We ran harmonic transition-state theory on RPBE//rev-vdW-DF2 on *C2H2 → *CHC + *H on Mo3Si(110) (Si-terminated) and found that its log10 of the forward rate constant in s⁻¹ at 200 °C is 3.5, its log10 of the forward rate constant in s⁻¹ at 300 °C is 5.2, its log10 of the forward rate constant in s⁻¹ at 400 °C is 6.3, its log10 of the reverse reaction rate per site in s⁻¹ at unit coverages and 300 °C is 11.1 and its log10 of the reaction probability per incident gas molecule at 300 °C is 0.0.

When the gas-phase reaction LaCl3(AsH3) → LaCl3 + AsH3 is calculated with ωB97M(2)//PBE0-D3(BJ) (remark: not checked against measurements), the enthalpy of bond dissociation at 298 K is 58.4 kJ mol⁻¹.

We ran DD-PBE0 on nitrogen incorporated in place of oxygen in an amorphous oxide of In, Ga and Zn in the atomic ratio 1:4:1 (Fermi energy at the conduction band edge, ½N2 and ½O2 reference states, O site formerly bound to Ga (1.82 Å), Zn (1.96 Å), In (2.08 Å)) (remark: a learned potential made the glass; not checked against measurements, and a related check on crystals missed; one site in one model) and found that its formation energy in charge state +1 is 6.47 eV and its formation energy in charge state -1 is 3.58 eV.

When the reaction [C4H9S]* + MoO2Cl2 → Cl* + [C4H9S]MoO2Cl at a full inhibitor layer of butanethiol (bound by BuSH + OH* → C4H9S* + H2O; 3.3 per nm²), less one molecule per cell, on amorphous HfO2 surface bearing 6.7 OH groups per nm² (cell footprint 1.19 nm²) is calculated with rev-vdW-DF2//r²SCAN+rVV10 (remark: not checked against measurements; from a constrained structure, not a true saddle; one patch of a glass that a learned potential made; the constraint may raise the top), the transition-state energy relative to the separated reactants is -0.60 eV and the activation barrier from the adsorbed state is 0.39 eV.

When the fcc Ir(111)/C/fcc Ir(111) junction with 3.5 C atoms per nm² (lower layer first, close-packed directions parallel, aligned electrodes) is calculated with r²SCAN + Landauer transport (remark: this method missed its lab check on sharp joins of pure metals; an idealized interface), the AR is 0.162 fΩ m², the mean probability of electron backscattering at the interface is 23.5 % and the areal Landauer conductance is 1.450 ×10¹⁵ S/m².

We ran HSE06 on an O vacancy (charge +1; the missing O was bonded to 2 In and 1 Ga; nearest metals Ga at 1.8 Å, In at 2.4 Å, In at 3.0 Å, Zn at 3.1 Å and In at 3.4 Å) in a-InGaZnO4 at a low density of 5.53 g/cm³ (remark: not checked against measurements; a learned potential made the glass; it may ionize in a larger cell) and found that its energy relative to the average of the states with one more and one fewer electron (positive means this form is never stable) is 1.05 eV.

We ran r2SCAN on polar orthorhombic (Pca21) Hf0.5Zr0.5O2 with Ti on 6.25% of the cation sites ((001) film at 0% biaxial strain, one quasi-random Hf15Zr15Ti2O64 cell, single domain, axis 1 the long one and 3 along the polarization as counted from fluorite) (remark: not checked against measurements) and found that its C44 is 87 GPa, its C55 is 74 GPa and its C66 is 121 GPa.

We ran HSE06 on r²SCAN+rVV10 geometries on an unsupported 4-cation-layer (101) slab cleaved from ferroelectric o-Hf0.5Zr0.5O2 (Pca21) (polarization along c, alternating Hf and Zr planes, 1×2 supercell, 1 O²⁻ moved from the negative to the positive surface per 74 Å² cell) (remark: not checked against measurements) and found that its E_rel of the parent crystal (reference: bulk monoclinic P21/c) is 66.5 meV per cation.